First-principles data

crystal	symmetry	system	functional	remark	result	observed
alpha-Ga2O3	R-3c, No. 167	N atom occupying an O lattice site (N_O)	DD-RSH-CAM	this method missed its lab check on levels	full width at half maximum of the emission band at room temperature for hole capture at charge -1 0.71 eV	-
amorphous indium gallium oxide with an atomic In:Ga ratio of 3:1	-	In atom (bonded to 6 O; 3.21 Å from the defect) at an O vacancy (charge 0; the missing O was bonded to 1 In and 2 Ga; nearest metals Ga at 1.6 Å, Ga at 1.9 Å, In at 2.0 Å, Ga at 3.2 Å and In at 3.2 Å)	r2SCAN	not checked against measurements; a learned potential made the glass; with the core hole its sign may differ	initial-state ΔBE(In 1s) vs. the In mean in the defect-free film 0.21 eV; initial-state In 1s core-level shift (CLS) from the same atom's binding energy in the pristine structure -0.05 eV	-
adsorbed CH2CC on Ni(111)	-	-	RPBE//rev-vdW-DF2	the same calculation in rev-vdW-DF2 missed its lab check	formation energy (reference species: CH4(g), H2(g)) 4.74 eV	-
ligand exchange [Hf(C2H5NO2)(OH)4(H2O)] + C2H5NO2 → [Hf(C2H4NO2)2(OH)2(H2O)] + 2 H2O in water	-	ligand, in any protonation state: glycinate	LC-ωPBE-D3(BJ)/SMD//B3LYP-D4 with no outer waters	not checked against measurements, and ωB97M-V/SMD's mean absolute error on binding constants is 8.1 log units	logarithm of the equilibrium constant (log_10 K) at 25 °C 7.3	-
a 5-layer stack of BN in Ab Bc Ab Ca Ab stacking	-	sites lettered from the bottom, anions in capitals	rev-vdW-DF2 with spin-orbit coupling	not checked against measurements	valence band edge vs. the vacuum level above the top surface (at 0.98 of the way along Γ→K) -5.952 eV; share of the VBM partial charge density in layer 1 from the bottom 0.00 %; share of the VBM partial charge density in layer 2 from the bottom 0.00 %; share of the VBM partial charge density in layer 3 from the bottom 2 %; share of the VBM partial charge density in layer 4 from the bottom 93 %; share of the VBM partial charge density in layer 5 from the bottom 5 %	-
clean W(110) versus β-Si3N4(0001) with surface densities of 6.0 nm⁻² OH and 6.0 nm⁻² NH	-	initial uptake of tetrakis(dimethylamido)hafnium after the inhibitor bis(dimethylamino)dimethylsilane (100 Pa; a layer with a one-molecule gap in each cell wherever it stays), precursor pressure of 10 Pa	transition-state theory on rev-vdW-DF2//r2SCAN+rVV10 (no better than guessing on published processes)	this method missed its lab check on sticking probabilities; first steps on ideal surfaces, not a film's selectivity; the slab has a lower form; this approach missed its lab check on selectivity; uptake on W(110) may be too high; uptake on hydroxylated Si3N4 may be too high	log₁₀ of the uptake selectivity ratio, W(110) over hydroxylated Si3N4, at 150 °C 0.0; log₁₀ of the uptake selectivity ratio, W(110) over hydroxylated Si3N4, at 250 °C 0.0; log₁₀ of the uptake selectivity ratio, W(110) over hydroxylated Si3N4, at 350 °C 0.3	-
diamond cubic Si	-	N in an interstitial position (N_i), ground-state configuration in each charge state	HSE06	-	(+/0) CTL above the VBM 0.49 eV; pressure coefficient of ε(+1/0) − E_V -11 meV/GPa; pressure dependence of the (+1/0) level depth below E_C, d(E_C − E_T)/dP -7 meV/GPa	Si (Fd-3m): defect level below the conduction band 0.142 eV (for N, donor, implanted at 625 C, possibly interstitial N)
free-standing rock-salt (Fm-3m) MgO(110) slab with 10 cation layers	-	2×2 cell, with 1 × (O replaced by 2 F) on each face per 50 Å² cell	LDA on r2SCAN+rVV10 geometries	not checked against measurements	surface energy (mean of both faces, relative to the crystal and free HF and H2O at 0 K) 1.4 J/m²; energy relative to the bulk rock salt (Fm-3m) phase and free HF and H2O at 0 K 213.3 meV per cation; energy of the exchange reaction between the bare film and HF, evolving H2O, per O replaced by 2 F (negative if exothermic) -3.627 eV; magnitude of the vacuum-level offset between the two faces 0.00 eV	-
low-cristobalite SiO2(101) with 4.9 single silanol groups per square nanometre	-	reaction O-Hf(NEtMe)3* + H2 → O-HfH(NEtMe)2* + HNEtMe (co-reactant's ligand exchange; following O-H* + Hf(NEtMe)4 → O-Hf(NEtMe)3* + HNEtMe; the grafted Hf is bonded to one O and one OH of the surface), A = 1.63 nm² per surface cell	ωB97M-V//r2SCAN+rVV10	not checked against measurements	ΔE_ads before reaction (negative if bound) -0.10 eV; energy change on going from the separated reactants to the separated products 1.06 eV; energy of the separated products relative to the separated reactants, at the best site found 0.92 eV; reaction energy ΔE, separated reactants → adsorbed products (before desorption) 0.46 eV; E_des of the gaseous product 0.60 eV	-
hexagonal Pd2Si	P-62m, No. 189	V_Pd–H complex, the lowest of the inequivalent Pd sites, H next to 2 Pd, including the vacancy's formation, H taken from H2 gas, removed Pd referred to the pure element	r2SCAN+rVV10 on rescaled r2SCAN geometries	not checked against measurements	solution energy without ZPE correction 1.99 eV; solution energy including r2SCAN zero-point energy 2.02 eV	-
the gas-phase ion-pair formation e⁻ + H2CN → CH2⁻ + N⁺ + e⁻	-	parent molecule: methaniminyl radical	B2GP-PLYP-D3(BJ)//ωB97X-D3(BJ)	not checked against measurements	reaction threshold energy from thermochemistry at 0 K 20.24 eV	-
4H-CSi	-	vacancy-F pair (V_Si–F_i), 4H polytype, charge 0, spin 3/2, on the hexagonal site of Si, about Cs symmetry, nucleus: C with 4 Si at 1.87 to 1.89 Å, 2.87 Å from the atom with the most spin, mean of 3 alike	HSE06	a state with opposed spins is lower; not HSE06's ground state	¹³C hyperfine A-tensor eigenvalue closest to zero 4.90 MHz; middle principal component of the carbon-13 HFC tensor (ordered by magnitude) 4.99 MHz; largest-magnitude principal component of the carbon-13 HFC tensor 8.92 MHz; core contribution to A_iso(¹³C) -1.19 MHz	-
solid-phase Mn(C5H5)(CO)3	-	P21/c molecular crystal with 4 formula units in the primitive unit cell	rev-vdW-DF2	this method missed its lab check on differences between like compounds	ZPE correction to the sublimation energy -3.5 kJ/mol	-
rupture of the silicon–oxygen bond of the low-k organosilicate model compound Si(CH3)3-OSiH3 by the F⁻ anion in an aqueous medium	-	plus 3 explicit H2O, etchant conc. 1 M, proceeding associatively	ωB97M-V/C-PCM//B3LYP-D4	this method missed its lab check	relative Gibbs energy of the pre-reactive complex (25 °C, separated reactants as zero) 42.8 kJ/mol; first transition-state free energy referenced to the reactants at infinite separation (silicon–fluorine bond formation, 25 °C) 83.8 kJ/mol; Gibbs free energy of the intermediate (adduct) relative to the separated reactants at 25 °C 73.3 kJ/mol; free energy of the second transition state (Si–O bond breaking) relative to the isolated reactants at 25 °C 81.0 kJ/mol; Gibbs free energy of the product complex relative to the separated reactants at 25 °C 60.0 kJ/mol	-
the aqueous cleavage of the Si-O bond of Si(OSiH3)2(OH)-OSiH3 (a cluster model of SiO2) by water (helped by F⁻)	-	3 further explicit waters, etchant at 1 mol/L, associative path	r2SCAN-D4/SMD//B3LYP-D4	this method missed its lab check	ΔG(TS4) vs. separated reactants (Si–O cleavage, 25 °C) 60.4 kJ/mol; Gibbs free energy of the product complex relative to the separated reactants at 25 °C 9.2 kJ/mol	-
Ru(0001), with a full layer of H in fcc hollows	-	surface Ru atom (bonded to 2 H and 9 Ru, and to N of the adsorbate; 0.1 Å above the adsorbate-free surface's top heavy atom) beside reacted NH2 (turned into NH3 (with H from the slab, on Ru)), coverage 0.99 per nm²	r2SCAN on r2SCAN+rVV10 geometries	other products may be lower	Bader atomic charge q(Ru) in the electronic ground state 0.26 e; Ru Bader charge (core-hole state, incl. hole charge) -0.05 e	-
m-ZrO2(-111) fluorinated to 18.0 F per nm²	-	reaction Zr* + F* + HBr(g) → ZrBr* + HF(g) at a top Zr atom (originally bonded to already come out onto the surface, 6.4 Å from its site, and has 6 F), reconstructed surface, 1.33 nm² cell	r2SCAN+rVV10	not checked against measurements; a state may be metastable; the surface has many rebuilt forms, and lower ones may exist; the surface is metastable, as it has a lower form	ΔE of ligand uptake 0.21 eV	-
single In atom on freestanding 1H-MoSe2 monolayer with one Se vacancy in the top Se layer	-	as adsorbed, incident from above	r2SCAN+rVV10	this method missed its lab check	z (mid-plane of the sheet = 0) 2.81 angstrom	-
glassy InGaZnO4	-	O atom (bonded to 2 In and 2 Ga; 4.00 Å from the defect) at interstitial H (charge +1; as a hydroxyl; nearest metals Ga at 2.5 Å, In at 2.6 Å, In at 2.7 Å, In at 2.9 Å and Ga at 2.9 Å)	r2SCAN	not checked against measurements; a learned potential made the glass; includes a lasting rearrangement of the glass; without the cell's charged background, about 0.2 eV higher per unit of positive charge; with the core hole its sign may differ	initial-state ΔBE(O 1s) vs. the O mean in the defect-free film 0.54 eV; initial-state O 1s core-level shift (CLS) from the same atom's binding energy in the pristine structure -0.07 eV	-
bare TiN(100) versus amorphous Si3N4 with 4.3 NH2 and 4.3 NH per nm²	-	initial uptake of bis(ethylcyclopentadienyl)ruthenium after the inhibitor benzotriazole (100 Pa; a layer with a one-molecule gap in each cell wherever it stays), precursor at 10 Pa	transition-state theory on r2SCAN+rVV10 (no better than guessing on published processes)	this method missed its lab check on sticking probabilities; first steps on ideal surfaces, not a film's selectivity; one patch of a glass that a learned potential made; the slab has a lower form; this approach missed its lab check on selectivity; uptake on TiN(100) may be too low	base-10 logarithm of the TiN(100)-to-Si3N4 uptake rate ratio at 150 °C -11.6; base-10 logarithm of the TiN(100)-to-Si3N4 uptake rate ratio at 250 °C -9.3; base-10 logarithm of the TiN(100)-to-Si3N4 uptake rate ratio at 350 °C -7.7	-
Ta(NMe2)5 adsorbed on fluorinated monoclinic HfO2(-111), with 18.3 F per nm²	-	undissociated, 0.76 molecules/nm²	rev-vdW-DF2//r2SCAN+rVV10	not checked against measurements; the surface is metastable, as it has a lower form; a bond of the surface opens	E_ad (negative values indicate attraction to the surface) -1.84 eV	-
gas-phase reaction Hf(NMe2)3(OH) → Hf(NMe2)2(OH) + NMe2	-	-	a collision-limit estimate on CCSD(T)//PBE0-D3(BJ)	not checked against measurements	log10 of the upper limit to the high-pressure-limit rate constant (s⁻¹) at 200 °C -23.9; log10 of the upper limit to the high-pressure-limit rate constant (s⁻¹) at 300 °C -16.3; log10 of the upper limit to the high-pressure-limit rate constant (s⁻¹) at 400 °C -11.0	-
clean Cu(110) surface after addition of 1.4 Cl/nm²	-	recoil ejection of Cl from the surface, PKA: outermost Cl with 2 Cl–Cu bonds to the surface, E_PKA = 4.014 eV, direction: outward normal, cell: 0.72 nm², temperature: 0 K, one trajectory	r2SCAN molecular dynamics	the fragment may still share charge with the slab where its flight was stopped	mag. moment on the Cl (atomic spheres, 13.04 fs) 0.00 Bohr magnetons; mag. moment on the Cl (atomic spheres, 24.44 fs) 0.00 Bohr magnetons; mag. moment on the Cl (atomic spheres, 40.91 fs) 0.00 Bohr magnetons; mag. moment on the Cl (atomic spheres, 57.68 fs) 0.00 Bohr magnetons; mag. moment on the Cl (atomic spheres, 81.7 fs) 0.36 Bohr magnetons	-
elementary step CH3CHCH* → CH3CCH* + H* on the Ni-terminated (100) surface of δ-Ni2Si (axes b < a < c)	-	-	harmonic transition-state theory on RPBE//rev-vdW-DF2	-	log10(k_f/s⁻¹) at 200 °C 1.6; log10(k_f/s⁻¹) at 300 °C 3.6; log10(k_f/s⁻¹) at 400 °C 5.0; log10 k_b (s⁻¹ per site, unit coverages) at 300 °C 7.0	-
pristine (0001) facet of Co	-	ordered monolayer of the phosphonic acid C8H19O3P (R-PO(OH)2 → RPO3H* + ½ H2, R = octyl), molecular coverage 3.17 nm⁻², 1 per periodic cell	rev-vdW-DF2	not checked against measurements; uncertain by about 0.2 μB	Δμ_spin of the ferromagnetic slab (coated − uncoated) 0.1 μB per molecule	-
surface reaction CH3CH(CH3)NC(CH3)N_ads → CH3CH(CH2)NC(CH3)N_ads + H_ads on CoAl(110), Al/Co termination	-	-	r2SCAN+rVV10//rev-vdW-DF2	the same calculation in rev-vdW-DF2 missed its lab check; the energy of spin polarization is rev-vdW-DF2's; the slab's lower magnetic state isn't used	forward barrier E_a,fwd, referenced to the adsorbed reactant 0.31 eV	-
reaction YCl2Br(g) + e⁻ → YClBr(g) + Cl⁻(g)	-	-	r2SCAN-D4//ωB97X-D3(BJ)	not checked against measurements	reaction threshold energy from thermochemistry at 0 K 1.76 eV	-
gas-phase dissociative electron attachment e⁻ + SnCl4(OMe2) → SnCl3(OMe2)⁻ (as loosely held pieces) + Cl	-	-	PBE0-D3(BJ)//ωB97X-D3(BJ)	not checked against measurements	reaction threshold energy from thermochemistry at 0 K -0.45 eV	-
surface reaction CH2CCCHCHC(ads) + O(ads) → CHCCCHCHC(ads) + OH(ads) on Rh(211)	-	-	harmonic transition-state theory on r2SCAN+rVV10//rev-vdW-DF2	the same calculation in rev-vdW-DF2 missed its lab check on barriers; the slab's lower magnetic state isn't used	log10 of the forward rate constant in s⁻¹ at 200 °C, per site at unit coverages 1.2; log10 of the forward rate constant in s⁻¹ at 300 °C, per site at unit coverages 3.3; log10 of the forward rate constant in s⁻¹ at 400 °C, per site at unit coverages 4.8; log10 k_b (s⁻¹ per site, unit coverages) at 300 °C 0.6	-
amorphous oxide with a metal composition of In:Ga:Zn = 2:1:1	-	O atom (bonded to 2 In and 2 Zn; 3.48 Å from the defect) at interstitial H (charge -1; as H on metal; nearest metals Zn at 1.7 Å, In at 1.9 Å, In at 2.6 Å, Zn at 2.7 Å and In at 3.0 Å)	r2SCAN	such values missed their lab check; a learned potential made the glass; usually not the lowest form at this charge	C_Q (e²qQ/h) of ¹⁷O -2.07 MHz; η_Q 0.47	-
formation of [Hg(NH2OH)(H2O)5]²⁺ from [Hg(H2O)6]²⁺ and NH2OH in aqueous solution with release of H2O	-	ligand, in any protonation state: hydroxylamine	ωB97M-V/SMD//B3LYP-D4 with 12 explicit outer waters	this method missed its lab check; the method's mean absolute error on like measurements is 1.8 log units	decadic logarithm of the complexation constant at 25 °C 5.7; ΔG°_rxn(25 °C) -32.7 kJ/mol	-
α-Al2O3	-	Ge-N pair (Ge_Al–N_O), charge 0, atom: Al with 1 N at 1.85 Å and 5 O at 1.87 to 2.00 Å, 1.9 Å from the defect	HSE06 ΔSCF on r2SCAN geometries	such values missed their lab check, which had only other elements	Al 2p core-level binding energy shift from the defect-free crystal -0.59 eV	-